Relaxed structures from a DFT study of Cd on Ga's site next to S on N's site in GaN (P63mc)

They can include metastable forms and reference structures, such as a clean host or a free molecule. Learned potentials proposed many of the starting structures, and made any amorphous part.

A periodic cell (CdGa149N149S, charge +1, net moment 1 μB), relaxed in HSE06:
300
Lattice="15.9242 0 0 -7.9621 13.7908 0 0 0 15.534" pbc="T T T"
Ga -0.002 1.827 0
Ga 12.742 1.833 0.001
Ga 3.173 1.855 0.002
Ga 9.563 1.855 0.001
Ga -1.611 4.536 0.005
Ga 1.616 4.544 0.005
Ga 7.961 4.601 -0.001
Ga 11.142 4.58 0.004
Ga -3.192 7.292 0.027
Ga 9.546 7.35 0.001
Ga 3.189 7.351 0.009
Ga 6.371 7.353 -0.001
Ga -4.862 10.138 0.016
Ga 4.83 10.12 0.004
Ga 7.951 10.123 0.004
Ga 0.008 12.914 -0.001
Ga 3.213 12.914 0.001
Ga 6.376 12.877 0
Ga 0.01 7.064 0.109
Ga 1.826 10.249 0.101
Cd -1.848 10.321 0.156
N 6.369 1.841 1.947
N 0 1.833 1.952
N 3.182 1.838 1.953
N 9.557 1.84 1.952
N 12.741 1.835 1.952
N -1.595 4.587 1.957
N 1.596 4.585 1.957
N 4.777 4.597 1.951
N 7.963 4.598 1.951
N 11.147 4.592 1.953
N -3.183 7.348 1.967
N 0.004 7.313 2.007
N 3.184 7.355 1.961
N 6.371 7.356 1.951
N 9.556 7.355 1.952
N -4.777 10.109 1.959
N 1.619 10.124 2.002
N 4.786 10.114 1.955
N 7.963 10.115 1.952
N -6.367 12.869 1.95
N -3.181 12.876 1.95
N -0.003 12.868 1.956
N 3.187 12.874 1.954
N 6.372 12.871 1.951
N -1.607 10.104 2.234
Ga 1.593 0.918 2.591
Ga 4.777 0.927 2.592
Ga 7.961 0.926 2.588
Ga 11.148 0.923 2.594
Ga 14.333 0.917 2.592
Ga 0.002 3.667 2.595
Ga 3.192 3.671 2.596
Ga 6.371 3.679 2.588
Ga 9.551 3.677 2.592
Ga 12.735 3.668 2.596
Ga -1.607 6.413 2.632
Ga 1.617 6.411 2.626
Ga 4.784 6.432 2.59
Ga 7.961 6.434 2.59
Ga 11.137 6.426 2.598
Ga 0.016 9.175 2.627
Ga 3.211 9.185 2.622
Ga 6.376 9.191 2.595
Ga 9.547 9.191 2.598
Ga -4.774 11.957 2.594
Ga 1.592 11.974 2.621
Ga 4.782 11.954 2.592
Ga 7.964 11.954 2.591
Ga -3.216 9.17 2.672
Ga -1.595 11.983 2.662
N 1.592 0.919 4.541
N 4.776 0.923 4.542
N 7.963 0.925 4.539
N 11.147 0.921 4.542
N 14.331 0.918 4.542
N 0.001 3.673 4.543
N 3.188 3.676 4.544
N 6.37 3.679 4.539
N 9.553 3.677 4.541
N 12.737 3.674 4.544
N 4.781 6.434 4.54
N 7.961 6.435 4.541
N 11.141 6.428 4.545
N 6.372 9.192 4.543
N 9.549 9.192 4.545
N -4.777 11.951 4.544
N 4.779 11.952 4.541
N 7.962 11.951 4.541
N -1.597 6.429 4.569
N 1.601 6.426 4.564
N -3.211 9.176 4.605
N 0.021 9.178 4.577
N 3.195 9.19 4.561
N -1.593 11.974 4.598
N 1.593 11.956 4.562
Ga 0 1.834 5.179
Ga 3.183 1.839 5.178
Ga 6.37 1.842 5.176
Ga 9.555 1.841 5.178
Ga 12.74 1.836 5.181
Ga -1.593 4.583 5.186
Ga 1.595 4.584 5.186
Ga 4.78 4.596 5.179
Ga 7.961 4.597 5.178
Ga 11.143 4.591 5.181
Ga -3.197 7.338 5.205
Ga 0.005 7.344 5.197
Ga 3.195 7.349 5.188
Ga 6.371 7.354 5.18
Ga 9.551 7.353 5.181
Ga -4.794 10.117 5.198
Ga -1.592 10.109 5.17
Ga 1.602 10.113 5.194
Ga 4.787 10.117 5.184
Ga 7.959 10.114 5.18
Ga -6.372 12.872 5.177
Ga -3.196 12.883 5.194
Ga 0.005 12.887 5.198
Ga 3.192 12.876 5.181
Ga 6.371 12.872 5.179
N -0.001 1.836 7.13
N 3.182 1.84 7.128
N 6.369 1.843 7.127
N 9.556 1.841 7.128
N 12.74 1.837 7.131
N -1.593 4.585 7.132
N 1.592 4.589 7.132
N 4.777 4.597 7.131
N 7.961 4.598 7.129
N 11.145 4.594 7.131
N -3.192 7.344 7.146
N 0.001 7.348 7.147
N 3.191 7.352 7.132
N 6.37 7.355 7.131
N 9.552 7.354 7.131
N -4.789 10.118 7.142
N -1.594 10.113 7.134
N 1.598 10.115 7.144
N 4.783 10.116 7.131
N 7.959 10.114 7.13
N -6.375 12.874 7.127
N -3.195 12.879 7.138
N 0.004 12.882 7.139
N 3.192 12.876 7.128
N 6.37 12.872 7.129
Ga -3.194 9.191 7.749
Ga -1.595 11.962 7.747
Ga 1.591 0.92 7.764
Ga 4.775 0.929 7.763
Ga 7.962 0.93 7.766
Ga 11.147 0.922 7.765
Ga 14.332 0.918 7.765
Ga 0 3.671 7.768
Ga 3.187 3.676 7.766
Ga 6.369 3.679 7.765
Ga 9.552 3.678 7.765
Ga 12.736 3.673 7.767
Ga -1.598 6.422 7.756
Ga 1.602 6.426 7.757
Ga 4.781 6.433 7.77
Ga 7.96 6.434 7.766
Ga 11.137 6.429 7.769
Ga -0.001 9.194 7.759
Ga 3.197 9.19 7.757
Ga 6.371 9.193 7.767
Ga 9.546 9.191 7.767
Ga -4.786 11.958 7.764
Ga 1.599 11.963 7.753
Ga 4.78 11.954 7.767
Ga 7.96 11.953 7.765
N 1.59 0.921 9.716
N 4.775 0.933 9.712
N 7.961 0.931 9.715
N 11.146 0.924 9.717
N 14.331 0.919 9.718
N 0 3.675 9.719
N 3.186 3.679 9.717
N 6.369 3.682 9.718
N 9.552 3.68 9.718
N 12.735 3.675 9.719
N -1.604 6.419 9.702
N 1.606 6.425 9.705
N 4.778 6.436 9.722
N 7.959 6.436 9.719
N 11.138 6.431 9.72
N -3.203 9.188 9.703
N -0.001 9.195 9.729
N 3.201 9.188 9.705
N 6.37 9.193 9.719
N 9.544 9.191 9.717
N -4.786 11.958 9.711
N -1.597 11.973 9.699
N 1.6 11.97 9.698
N 4.778 11.953 9.719
N 7.96 11.953 9.717
Ga 3.181 1.842 10.349
Ga -3.189 7.345 10.329
Ga -0.001 7.316 10.29
Ga -4.794 10.12 10.33
Ga -1.625 10.136 10.287
Ga 1.625 10.135 10.289
Ga -3.198 12.887 10.331
Ga 0.006 12.883 10.33
Ga -0.001 1.836 10.353
Ga 6.368 1.845 10.352
Ga 9.555 1.843 10.351
Ga 12.739 1.837 10.351
Ga -1.596 4.585 10.351
Ga 1.594 4.59 10.351
Ga 4.777 4.598 10.354
Ga 7.96 4.598 10.352
Ga 11.144 4.593 10.352
Ga 3.187 7.354 10.352
Ga 6.369 7.355 10.354
Ga 9.549 7.354 10.352
Ga 4.784 10.116 10.351
Ga 7.958 10.116 10.35
Ga -6.375 12.876 10.352
Ga 3.191 12.879 10.35
Ga 6.37 12.873 10.353
N -0.004 7.314 12.241
N 1.624 10.138 12.242
N -0.002 1.837 12.306
N 3.177 1.846 12.3
N 6.369 1.844 12.305
N 9.557 1.844 12.304
N 12.74 1.837 12.304
N -1.594 4.588 12.306
N 1.59 4.594 12.305
N 4.775 4.602 12.307
N 7.961 4.6 12.306
N 11.146 4.596 12.306
N -3.182 7.34 12.286
N 3.177 7.36 12.313
N 6.367 7.356 12.308
N 9.554 7.356 12.308
N -4.797 10.124 12.283
N -1.631 10.143 12.252
N 4.779 10.116 12.306
N 7.957 10.117 12.303
N -6.376 12.875 12.306
N -3.208 12.892 12.275
N 0.016 12.883 12.279
N 3.19 12.877 12.305
N 6.369 12.872 12.307
Ga 0 9.194 12.592
Ga 1.591 0.923 12.939
Ga 4.769 0.934 12.933
Ga 7.963 0.929 12.937
Ga 11.147 0.926 12.936
Ga 14.331 0.919 12.94
Ga 0 3.671 12.94
Ga 3.185 3.678 12.937
Ga 6.369 3.682 12.941
Ga 9.552 3.68 12.938
Ga 12.735 3.671 12.937
Ga -1.594 6.423 12.927
Ga 1.591 6.427 12.935
Ga 4.776 6.438 12.944
Ga 7.959 6.436 12.941
Ga 11.143 6.431 12.933
Ga -3.212 9.186 12.861
Ga 3.189 9.2 12.934
Ga 6.371 9.194 12.936
Ga 9.545 9.196 12.929
Ga -4.781 11.961 12.929
Ga -1.601 12.004 12.89
Ga 1.596 11.963 12.926
Ga 4.78 11.956 12.941
Ga 7.96 11.955 12.94
N -3.424 9.061 14.797
S 0.054 9.136 14.835
N -1.619 12.209 14.787
N 1.591 0.922 14.894
N 11.151 0.939 14.891
N 14.331 0.918 14.894
N 4.755 0.982 14.885
N 7.975 0.956 14.891
N 0.001 3.665 14.899
N 3.197 3.674 14.889
N 6.372 3.691 14.893
N 9.552 3.687 14.892
N 12.725 3.661 14.892
N -1.614 6.376 14.896
N 1.624 6.372 14.898
N 4.777 6.44 14.898
N 7.961 6.437 14.895
N 11.133 6.42 14.893
N 3.245 9.199 14.898
N 6.387 9.189 14.89
N 9.522 9.186 14.887
N -4.778 11.961 14.893
N 1.617 11.999 14.893
N 4.784 11.957 14.899
N 7.963 11.954 14.896
Ga 6.368 1.856 15.526
Ga 4.78 4.6 15.532
Ga -6.377 12.881 15.532
Ga -3.215 12.96 15.524

A periodic cell (CdGa149N149S, charge +1, net moment 1 μB), relaxed in HSE06:
300
Lattice="15.9242 0 0 -7.9621 13.7908 0 0 0 15.534" pbc="T T T"
Ga -0.001 1.827 -0.002
Ga 12.744 1.835 -0.001
Ga 3.171 1.855 0
Ga 9.564 1.861 -0.001
Ga -1.618 4.539 0.001
Ga 1.613 4.545 0.003
Ga 11.132 4.576 -0.001
Ga -3.228 7.303 -0.001
Ga 3.187 7.353 0.008
Ga 4.832 10.121 0.003
Ga 7.941 10.117 0
Cd -1.913 10.298 0.048
Ga 0.024 12.934 -0.001
Ga 3.222 12.921 0.001
Ga 6.379 12.878 -0.001
Ga -0.001 7.061 0.101
Ga 1.846 10.261 0.101
N 6.369 1.841 1.948
N 9.552 7.353 1.948
N -6.368 12.87 1.949
N 0 1.834 1.951
N 3.18 1.84 1.953
N 9.561 1.843 1.953
N 12.743 1.836 1.952
N -1.595 4.587 1.956
N 1.594 4.585 1.957
N 4.775 4.597 1.951
N 7.961 4.597 1.951
N 11.146 4.588 1.953
N -3.188 7.341 1.959
N 0.004 7.311 2.005
N 3.182 7.356 1.962
N 6.368 7.357 1.951
N -4.787 10.109 1.95
N 1.632 10.131 2.005
N 4.788 10.117 1.957
N 7.958 10.116 1.953
N -3.186 12.881 1.95
N 0.01 12.881 1.959
N 3.192 12.878 1.956
N 6.373 12.873 1.951
N -1.595 10.114 2.249
Ga 1.591 0.917 2.589
Ga 4.773 0.935 2.591
Ga 7.967 0.94 2.59
Ga 11.151 0.928 2.594
Ga 14.334 0.918 2.591
Ga 0 3.667 2.593
Ga 3.19 3.672 2.595
Ga 6.369 3.681 2.586
Ga 9.551 3.679 2.592
Ga 12.734 3.669 2.594
Ga -1.614 6.411 2.624
Ga 1.619 6.407 2.624
Ga 4.784 6.431 2.589
Ga 7.959 6.433 2.586
Ga 11.131 6.42 2.59
Ga -3.253 9.149 2.637
Ga 0.061 9.158 2.613
Ga 3.223 9.184 2.624
Ga 6.376 9.191 2.595
Ga 9.538 9.188 2.591
Ga -4.779 11.953 2.585
Ga -1.588 12.032 2.637
Ga 1.603 11.982 2.624
Ga 4.786 11.957 2.593
Ga 7.963 11.953 2.589
N 1.592 0.919 4.54
N 4.777 0.923 4.541
N 7.963 0.925 4.541
N 11.147 0.922 4.544
N 14.332 0.919 4.542
N 0 3.674 4.543
N 3.187 3.676 4.544
N 6.369 3.679 4.539
N 9.552 3.679 4.542
N 12.737 3.675 4.544
N 4.779 6.434 4.541
N 7.96 6.435 4.539
N 11.141 6.431 4.541
N 6.371 9.192 4.544
N 9.551 9.192 4.541
N -4.777 11.951 4.538
N 4.779 11.953 4.543
N 7.962 11.951 4.54
N -1.598 6.43 4.563
N 1.599 6.428 4.563
N -3.196 9.185 4.575
N 0.014 9.185 4.561
N 3.194 9.191 4.563
N -1.591 11.965 4.576
N 1.595 11.959 4.563
Ga 0 1.835 5.179
Ga 3.182 1.839 5.179
Ga 6.369 1.844 5.178
Ga 9.556 1.843 5.18
Ga 12.741 1.837 5.181
Ga -1.594 4.582 5.184
Ga 1.594 4.584 5.186
Ga 4.779 4.596 5.18
Ga 7.96 4.598 5.177
Ga 11.143 4.592 5.18
Ga -3.196 7.337 5.194
Ga 0.002 7.34 5.193
Ga 3.195 7.349 5.19
Ga 6.371 7.353 5.18
Ga 9.549 7.352 5.178
Ga -4.795 10.12 5.187
Ga -1.59 10.111 5.182
Ga 1.606 10.118 5.193
Ga 4.788 10.118 5.186
Ga 7.96 10.114 5.179
Ga -6.373 12.873 5.175
Ga -3.2 12.883 5.187
Ga 0.01 12.889 5.194
Ga 3.196 12.879 5.184
Ga 6.372 12.873 5.179
N -0.001 1.837 7.129
N 3.182 1.839 7.129
N 6.368 1.842 7.128
N 9.554 1.84 7.129
N 12.74 1.838 7.13
N -1.594 4.589 7.131
N 1.591 4.591 7.133
N 4.776 4.598 7.131
N 7.96 4.598 7.129
N 11.145 4.595 7.129
N -3.192 7.351 7.135
N -0.001 7.353 7.141
N 3.188 7.352 7.134
N 6.368 7.355 7.131
N 9.551 7.354 7.128
N -4.785 10.116 7.132
N -1.594 10.114 7.133
N 1.593 10.114 7.141
N 4.781 10.117 7.133
N 7.96 10.114 7.129
N -6.372 12.872 7.126
N -3.191 12.876 7.132
N 0 12.879 7.136
N 3.19 12.876 7.131
N 6.37 12.872 7.129
Ga 1.591 0.919 7.765
Ga 4.775 0.927 7.765
Ga 7.961 0.93 7.767
Ga 11.147 0.923 7.767
Ga 14.332 0.919 7.766
Ga -0.001 3.672 7.768
Ga 3.186 3.676 7.767
Ga 6.368 3.68 7.766
Ga 9.551 3.679 7.765
Ga 12.735 3.674 7.767
Ga -1.6 6.425 7.756
Ga 1.6 6.428 7.759
Ga 4.78 6.433 7.771
Ga 7.959 6.435 7.766
Ga 11.137 6.431 7.767
Ga -3.195 9.191 7.757
Ga -0.002 9.195 7.768
Ga 3.195 9.19 7.759
Ga 6.371 9.193 7.767
Ga 9.547 9.191 7.765
Ga -4.784 11.955 7.764
Ga -1.596 11.961 7.757
Ga 1.597 11.963 7.756
Ga 4.781 11.955 7.768
Ga 7.961 11.953 7.765
N 1.59 0.919 9.716
N 4.775 0.928 9.714
N 7.96 0.927 9.716
N 11.146 0.923 9.717
N 14.331 0.919 9.717
N -0.002 3.676 9.719
N 3.184 3.679 9.718
N 6.367 3.68 9.718
N 9.55 3.679 9.715
N 12.735 3.676 9.717
N -1.605 6.424 9.702
N 1.601 6.428 9.707
N 4.775 6.437 9.723
N 7.958 6.436 9.718
N 11.138 6.433 9.716
N -3.202 9.189 9.706
N -0.006 9.197 9.733
N 3.195 9.19 9.707
N 6.368 9.193 9.718
N 9.545 9.191 9.714
N -4.782 11.954 9.712
N -1.597 11.969 9.706
N 1.596 11.968 9.702
N 4.777 11.954 9.719
N 7.96 11.953 9.716
Ga 3.18 1.841 10.35
Ga -3.193 7.346 10.34
Ga -0.004 7.321 10.3
Ga -4.794 10.116 10.342
Ga -1.629 10.134 10.31
Ga 1.619 10.133 10.3
Ga -3.197 12.884 10.342
Ga 0.003 12.882 10.34
Ga -0.002 1.836 10.353
Ga 6.367 1.844 10.353
Ga 9.554 1.843 10.352
Ga 12.739 1.838 10.351
Ga -1.597 4.587 10.351
Ga 1.592 4.59 10.352
Ga 4.776 4.598 10.355
Ga 7.959 4.598 10.353
Ga 11.142 4.594 10.352
Ga 3.184 7.355 10.354
Ga 6.368 7.355 10.355
Ga 9.548 7.354 10.353
Ga 4.782 10.116 10.352
Ga 7.957 10.115 10.35
Ga -6.375 12.874 10.353
Ga 3.19 12.88 10.351
Ga 6.37 12.873 10.353
N -0.002 1.837 12.306
N 3.176 1.844 12.3
N 6.368 1.842 12.306
N 9.557 1.843 12.302
N 12.741 1.837 12.302
N -1.595 4.588 12.305
N 1.588 4.595 12.305
N 4.773 4.601 12.307
N 7.959 4.598 12.305
N 11.144 4.592 12.302
N -3.188 7.337 12.29
N -0.008 7.321 12.254
N 3.174 7.361 12.314
N 6.363 7.356 12.307
N 9.55 7.354 12.306
N -4.801 10.12 12.29
N -1.638 10.139 12.273
N 1.618 10.136 12.254
N 4.776 10.117 12.305
N 7.952 10.117 12.3
N -6.374 12.874 12.306
N -3.203 12.888 12.29
N 0.014 12.882 12.291
N 3.19 12.877 12.305
N 6.37 12.873 12.306
Ga -0.008 9.198 12.621
Ga 1.59 0.92 12.94
Ga 4.769 0.935 12.936
Ga 7.965 0.932 12.942
Ga 11.148 0.927 12.936
Ga 14.331 0.919 12.939
Ga -0.002 3.671 12.941
Ga 3.183 3.678 12.937
Ga 6.367 3.682 12.941
Ga 9.55 3.679 12.94
Ga 12.732 3.672 12.936
Ga -1.602 6.423 12.932
Ga 1.589 6.428 12.937
Ga 4.773 6.437 12.945
Ga 7.956 6.435 12.941
Ga 11.137 6.426 12.942
Ga -3.228 9.173 12.912
Ga 3.189 9.2 12.937
Ga 6.368 9.194 12.937
Ga 9.537 9.192 12.936
Ga -4.783 11.954 12.936
Ga -1.596 11.999 12.912
Ga 1.599 11.966 12.932
Ga 4.781 11.956 12.941
Ga 7.96 11.952 12.94
N -3.426 9.057 14.83
N -1.595 12.228 14.83
N 1.591 0.919 14.895
N 11.154 0.942 14.891
N 14.332 0.919 14.894
N 4.754 0.982 14.887
N 7.983 0.969 14.894
N -0.002 3.665 14.899
N 3.193 3.674 14.889
N 6.367 3.69 14.894
N 9.546 3.682 14.892
N 12.723 3.659 14.891
N -1.624 6.377 14.898
N 1.62 6.374 14.899
N 4.771 6.439 14.899
N 7.95 6.431 14.894
N 11.114 6.392 14.894
S 0.072 9.151 14.881
N 3.251 9.2 14.899
N 6.376 9.187 14.889
N 9.487 9.182 14.887
N -4.777 11.951 14.897
N 1.627 12.008 14.898
N 4.786 11.959 14.899
N 7.961 11.953 14.895
Ga 6.37 1.855 15.525
Ga 4.778 4.6 15.53
Ga 7.958 4.599 15.53
Ga 9.54 7.345 15.525
Ga 6.367 7.353 15.53
Ga -4.872 10.098 15.521
Ga -6.374 12.873 15.528
Ga -3.219 12.96 15.522

A periodic cell (CdGa149N149S), relaxed in HSE06:
300
Lattice="15.9242 0 0 -7.9621 13.7908 0 0 0 15.534" pbc="T T T"
Ga 0 1.828 0
Ga 3.175 1.849 0.001
Ga 12.744 1.836 0.001
Ga 9.562 1.857 0.001
Ga -1.617 4.548 0.002
Ga 1.613 4.547 0.005
Ga 11.135 4.582 0.001
Ga 3.185 7.355 0.008
Ga 4.831 10.12 0.005
Ga 7.948 10.116 0.001
Ga 3.215 12.917 0.002
Ga 6.379 12.877 0
Ga -0.002 7.077 0.102
Cd -1.885 10.282 0.12
Ga 1.832 10.254 0.102
N 6.37 1.841 1.949
N 9.553 7.354 1.949
N 0.001 1.835 1.953
N 3.182 1.839 1.955
N 9.56 1.842 1.955
N 12.743 1.836 1.954
N -1.594 4.588 1.957
N 1.596 4.587 1.958
N 4.776 4.597 1.952
N 7.962 4.597 1.952
N 11.147 4.59 1.955
N -3.186 7.349 1.959
N 0.004 7.317 2.005
N 3.183 7.356 1.962
N 6.369 7.356 1.952
N -4.78 10.106 1.951
N 1.627 10.129 2.005
N 4.788 10.115 1.958
N 7.96 10.115 1.954
N -6.366 12.869 1.95
N -3.18 12.877 1.951
N 0.005 12.876 1.959
N 3.191 12.877 1.957
N 6.374 12.872 1.953
N -1.596 10.115 2.236
Ga 1.595 0.915 2.588
Ga 4.778 0.922 2.588
Ga 7.964 0.927 2.587
Ga 11.15 0.926 2.593
Ga 14.334 0.918 2.591
Ga 0 3.67 2.592
Ga 3.19 3.671 2.595
Ga 6.371 3.677 2.586
Ga 9.553 3.679 2.591
Ga 12.735 3.672 2.594
Ga -1.614 6.422 2.62
Ga 1.612 6.416 2.622
Ga 4.783 6.433 2.589
Ga 7.962 6.435 2.586
Ga 11.141 6.431 2.587
Ga -3.204 9.178 2.649
Ga 0.012 9.187 2.618
Ga 3.212 9.187 2.622
Ga 6.378 9.192 2.595
Ga 9.553 9.192 2.588
Ga -4.769 11.947 2.581
Ga -1.588 11.976 2.649
Ga 1.594 11.977 2.62
Ga 4.784 11.956 2.592
Ga 7.967 11.952 2.588
N 1.593 0.919 4.541
N 4.776 0.925 4.541
N 7.965 0.928 4.541
N 11.149 0.922 4.544
N 14.332 0.919 4.543
N 0.001 3.674 4.543
N 3.188 3.677 4.545
N 6.37 3.679 4.54
N 9.553 3.679 4.543
N 12.738 3.675 4.544
N 4.781 6.434 4.541
N 7.96 6.435 4.54
N 11.141 6.429 4.541
N 6.372 9.192 4.545
N 9.549 9.192 4.541
N -4.776 11.951 4.539
N 4.781 11.953 4.543
N 7.962 11.952 4.541
N -1.597 6.43 4.564
N 1.601 6.426 4.563
N -3.209 9.178 4.595
N 0.026 9.179 4.576
N 3.197 9.191 4.563
N -1.59 11.981 4.595
N 1.595 11.958 4.564
Ga 0.001 1.835 5.178
Ga 3.184 1.838 5.177
Ga 6.37 1.842 5.176
Ga 9.555 1.843 5.178
Ga 12.741 1.838 5.18
Ga -1.593 4.587 5.182
Ga 1.595 4.586 5.184
Ga 4.78 4.596 5.179
Ga 7.961 4.598 5.177
Ga 11.144 4.594 5.178
Ga -3.197 7.343 5.196
Ga 0.004 7.347 5.192
Ga 3.194 7.35 5.187
Ga 6.372 7.353 5.179
Ga 9.552 7.354 5.176
Ga -4.79 10.116 5.189
Ga -1.591 10.112 5.156
Ga 1.602 10.114 5.192
Ga 4.788 10.117 5.184
Ga 7.962 10.114 5.177
Ga -6.369 12.871 5.173
Ga -3.194 12.881 5.189
Ga 0.005 12.888 5.196
Ga 3.193 12.877 5.182
Ga 6.373 12.872 5.178
N 0 1.837 7.13
N 3.182 1.84 7.129
N 6.369 1.843 7.127
N 9.556 1.841 7.13
N 12.741 1.838 7.131
N -1.593 4.586 7.13
N 1.592 4.59 7.132
N 4.777 4.598 7.132
N 7.961 4.598 7.13
N 11.146 4.594 7.13
N -3.192 7.345 7.139
N 0.001 7.348 7.144
N 3.19 7.352 7.133
N 6.369 7.355 7.132
N 9.551 7.354 7.127
N -4.789 10.118 7.136
N -1.593 10.114 7.126
N 1.599 10.116 7.144
N 4.783 10.117 7.132
N 7.959 10.114 7.129
N -6.374 12.874 7.125
N -3.195 12.879 7.136
N 0.005 12.883 7.139
N 3.194 12.877 7.129
N 6.371 12.872 7.13
Ga -3.192 9.192 7.746
Ga -1.595 11.959 7.746
Ga 1.592 0.919 7.764
Ga 4.776 0.926 7.765
Ga 7.962 0.929 7.767
Ga 11.148 0.923 7.766
Ga 14.333 0.919 7.766
Ga 0 3.673 7.768
Ga 3.186 3.676 7.767
Ga 6.369 3.679 7.767
Ga 9.553 3.678 7.766
Ga 12.736 3.675 7.766
Ga -1.599 6.424 7.755
Ga 1.6 6.428 7.758
Ga 4.781 6.434 7.771
Ga 7.961 6.435 7.767
Ga 11.138 6.431 7.767
Ga -0.003 9.196 7.757
Ga 3.195 9.191 7.758
Ga 6.372 9.193 7.767
Ga 9.548 9.192 7.765
Ga -4.784 11.956 7.763
Ga 1.599 11.964 7.755
Ga 4.781 11.955 7.768
Ga 7.962 11.953 7.764
N 1.591 0.92 9.716
N 4.775 0.931 9.713
N 7.961 0.93 9.715
N 11.147 0.924 9.718
N 14.332 0.919 9.718
N -0.001 3.675 9.719
N 3.186 3.678 9.718
N 6.368 3.681 9.719
N 9.552 3.679 9.717
N 12.736 3.675 9.718
N -1.604 6.42 9.699
N 1.605 6.426 9.706
N 4.777 6.436 9.723
N 7.959 6.435 9.719
N 11.137 6.431 9.715
N -3.203 9.188 9.696
N -0.003 9.196 9.725
N 3.2 9.188 9.706
N 6.369 9.193 9.718
N 9.544 9.19 9.713
N -4.785 11.956 9.708
N -1.596 11.971 9.696
N 1.6 11.97 9.699
N 4.779 11.954 9.719
N 7.961 11.953 9.716
Ga -3.191 7.348 10.335
Ga -0.004 7.32 10.293
Ga -4.792 10.117 10.337
Ga -1.629 10.134 10.299
Ga 1.621 10.133 10.293
Ga -3.196 12.882 10.337
Ga 0.003 12.88 10.335
Ga 0 1.837 10.355
Ga 3.182 1.84 10.352
Ga 6.368 1.842 10.355
Ga 9.554 1.843 10.354
Ga 12.74 1.839 10.353
Ga -1.596 4.589 10.353
Ga 1.593 4.591 10.353
Ga 4.777 4.597 10.356
Ga 7.961 4.598 10.355
Ga 11.143 4.595 10.354
Ga 3.185 7.355 10.355
Ga 6.369 7.355 10.356
Ga 9.551 7.354 10.355
Ga 4.783 10.115 10.353
Ga 7.96 10.115 10.352
Ga -6.372 12.873 10.354
Ga 3.19 12.879 10.353
Ga 6.371 12.872 10.355
N -0.006 7.316 12.241
N 1.623 10.138 12.241
N -0.001 1.837 12.307
N 3.178 1.844 12.301
N 6.369 1.841 12.307
N 9.557 1.843 12.304
N 12.742 1.837 12.304
N -1.594 4.588 12.306
N 1.59 4.594 12.306
N 4.774 4.601 12.309
N 7.96 4.598 12.306
N 11.145 4.593 12.304
N -3.185 7.336 12.28
N 3.176 7.36 12.314
N 6.365 7.356 12.309
N 9.552 7.354 12.307
N -4.802 10.122 12.278
N -1.636 10.139 12.252
N 4.778 10.117 12.306
N 7.954 10.116 12.301
N -6.375 12.874 12.306
N -3.205 12.888 12.278
N 0.016 12.882 12.28
N 3.192 12.877 12.306
N 6.37 12.873 12.307
Ga -0.008 9.198 12.606
Ga 1.592 0.919 12.942
Ga 4.771 0.926 12.939
Ga 7.964 0.924 12.945
Ga 11.148 0.926 12.939
Ga 14.332 0.919 12.941
Ga -0.002 3.673 12.943
Ga 3.184 3.677 12.94
Ga 6.369 3.679 12.944
Ga 9.552 3.679 12.943
Ga 12.734 3.674 12.939
Ga -1.601 6.428 12.93
Ga 1.586 6.43 12.938
Ga 4.774 6.438 12.947
Ga 7.96 6.436 12.944
Ga 11.144 6.431 12.944
Ga -3.223 9.178 12.913
Ga 3.187 9.202 12.938
Ga 6.37 9.195 12.94
Ga 9.546 9.196 12.939
Ga -4.778 11.952 12.934
Ga -1.598 11.993 12.913
Ga 1.595 11.963 12.93
Ga 4.781 11.956 12.943
Ga 7.962 11.952 12.942
N -3.417 9.065 14.801
S 0.08 9.147 14.843
N -1.597 12.218 14.801
N 1.591 0.919 14.896
N 11.155 0.941 14.892
N 14.333 0.919 14.895
N 4.754 0.976 14.889
N 7.984 0.963 14.895
N -0.001 3.666 14.9
N 3.194 3.672 14.891
N 6.368 3.688 14.895
N 9.548 3.681 14.894
N 12.725 3.66 14.892
N -1.622 6.38 14.895
N 1.62 6.373 14.9
N 4.772 6.439 14.9
N 7.952 6.432 14.895
N 11.12 6.395 14.895
N 3.253 9.201 14.9
N 6.379 9.188 14.891
N 9.494 9.185 14.889
N -4.778 11.952 14.893
N 1.626 12.005 14.895
N 4.787 11.959 14.9
N 7.961 11.954 14.896
Ga 6.371 1.848 15.525
Ga 4.779 4.598 15.532
Ga 7.96 4.598 15.531
Ga -3.221 7.329 15.532
Ga 9.547 7.349 15.525
Ga 6.369 7.353 15.532
Ga -4.846 10.094 15.519
Ga -6.367 12.87 15.529
Ga -3.203 12.94 15.519
Ga 0.004 12.916 15.532
